crystal	symmetry	functional	remark	formation energy from the elements [eV atom⁻¹]
HfSiN2	P-6m2	DFT-PBEsol	doubtful: it includes the strain energy of another functional's geometry	-0.58